## rhombohedral Rh<sub>3</sub>Cu<sub>3</sub>S<sub>8</sub> (No. 166)
PBEsol+DMFT results
maximum long-time d-shell magnetic moment in the paramagnetic phase: 0.070 Bohr magnetons
highest instantaneous on-site magnetic moment of the d electrons: 1.207 Bohr magnetons

## monoclinic KNbO<sub>3</sub> (No. 6)
DFT-HSE06 results
calculated largest gap near E<sub>F</sub>: 3.299 eV
calculated HOMO-LUMO energy gap ΔE<sub>HL</sub>: 3.299 eV

## hexagonal YIr<sub>3</sub>B<sub>2</sub> (No. 191), S-for-B substitution (S<sub>B</sub>), 1 in 12
OFR2 results
substitution energy: 1.29 eV

## Sr2Au2Ge3 (P21/m), Zn substituting for Ge (9-fold site), 1 in 12
DFT-r2SCAN results
a-axis length: 4.633 Å
cell parameter along the b axis: 7.187 Å
c: 9.930 Å
⟨d⟩ from the doped site to its 9 NNs: 2.928 Å
relative variation of the volume per atom: -0.248 %

## monoclinic LaNi<sub>2</sub>GeN (No. 15), neutral Ge vacancy (V<sub>Ge</sub>), 30-atom cell
PBEsol+DMFT results
maximum long-time d-shell magnetic moment in the paramagnetic phase: 0.144 Bohr magnetons
highest instantaneous on-site magnetic moment of the d electrons: 1.057 Bohr magnetons

## tetragonal CoPt<sub>5</sub>Cu<sub>4</sub> (No. 123)
DFT-r2SCAN results
polycrystalline transverse sound velocity: 2.166 km/s
Θ<sub>D</sub> (elastic): 304.6 K

## trigonal ZrTa<sub>3</sub>Al<sub>2</sub>C<sub>2</sub> (No. 156), neutral Zr vacancy (V<sub>Zr</sub>), 32-atom cell, from the pure elements
DFT-HSE06 results
remark: doubtful: it includes the strain energy of another functional's geometry
formation enthalpy: 4.62 eV

## monoclinic AlPS<sub>4</sub> (No. 12), two-dimensional crystal, 2 layers
rVV10 results
electron affinity χ: 4.43 eV

## triclinic Sc<sub>5</sub>SeS<sub>5</sub> (No. 2)
OFR2 results
electronic DOS in a window of about ±0.4 eV centered on the Fermi energy: 0.390 states/eV per atom

## orthorhombic ZrNb<sub>2</sub>WS<sub>8</sub> (No. 25)
rev-vdW-DF2 results
electronic DOS in a window of about ±0.4 eV centered on the Fermi energy: 0.536 states/eV per atom

## tetragonal SrMoO<sub>4</sub>, Re-for-Sr substitution (Re<sub>Sr</sub>), 1 in 4
DFT-PBEsol results
substitution energy: 8.98 eV

## Mg3Y3Rh2Zn (P-62m), (10-10) surface, 6.4 Å film
DFT-r2SCAN results
calculated E<sub>g</sub>: 0.00 eV

## Sc5BiTe4 (Immm), (010) surface, 5.8 Å film
EV93 results
calculated E<sub>g</sub>: 0.00 eV

## monoclinic Mg<sub>2</sub>Ga<sub>2</sub>Al<sub>3</sub> (No. 12), (0 0 1) facet, 13.3 Å film
DFT-r2SCAN results
γ<sub>surf</sub>: 0.78 J/m^2

## PtSn4-type IrSn<sub>4</sub>, (0 1 0) facet, 11.5 Å film
DFT-HSE06 results
electron work function: 4.48 eV

## LiZnCl<sub>3</sub>, neutral Cl vacancy (V<sub>Cl</sub>) (2-fold site) in a sheet, 40-atom cell, from the pure elements
DFT-HSE06 results
remark: doubtful: it includes the strain energy of another functional's geometry
formation enthalpy: 3.73 eV

## Nb<sub>2</sub>GaC MAX phase (No. 194), Fe-for-Ga substitution (Fe<sub>Ga</sub>), 12.5% Fe
DFT-PBEsol results
remark: doubtful
total spin magnetic moment of the cell: 2.413 Bohr magnetons

## SrAgIn (P31m)
DFT-r2SCAN results
a-axis length: 7.910 Å
c: 4.510 Å

## MnSnSe4 (C2/m), sheet, 2 layers
DFT-r2SCAN results
remark: doubtful: the average over energy may be far from the value at the Fermi level itself, and can even change the other way
electronic DOS in a window of about ±0.2 eV centered on the Fermi energy: 0.170 states/eV per atom
spin polarization near the Fermi level: 41.92 %

## rhombohedral In<sub>3</sub>GaSe<sub>3</sub>S (No. 160), neutral antisite S on the Se sublattice (S<sub>Se</sub>) (site 3 of 3), 32-atom cell
HSE06+D3(BJ) results
calculated largest gap near E<sub>F</sub>: 1.310 eV
calculated HOMO-LUMO energy gap ΔE<sub>HL</sub>: 1.310 eV

## Ag7Cu2 (C2/m), neutral Ag vacancy (site 2 of 4), 36-atom cell, Cu-rich
DFT-PBEsol results
formation enthalpy: 1.06 eV

## CsI2 (C2/m)
CAM-B3LYP results
G<sub>VRH</sub>: 1.62 GPa
Young's modulus E in the Hill approximation: 4.46 GPa
ν (Hill average): 0.373
longitudinal sound velocity v<sub>l</sub> (polycrystalline): 1.526 km/s
polycrystalline transverse sound velocity: 0.688 km/s
Θ<sub>D</sub> (elastic): 58.24 K

## tetragonal BeP<sub>2</sub> (No. 92), (0 0 1) facet, 12.7 Å film
DFT (LDA) results
electron affinity χ: 4.36 eV

## monoclinic TaSnS<sub>4</sub> (No. 12), two-dimensional crystal, 3 layers
rVV10 results
electronic DOS in a window of about ±0.2 eV centered on the Fermi energy: 0.409 states/eV per atom